Simulation summary

crystal & space group & system & theory & volume [Å³/atom] \\
\hline
KNaNb2O6 & R3m & - & mBEEF & 13 \\
ScZrGa & I4mm & - & HSE12 & 21 \\
Ru$_{2}$CoCu & #166 & - & PBEsol & 12 \\
Ag$_{8}$Al & #139 & biaxially strained by +3% in the (110) plane & r2SCAN & 17 \\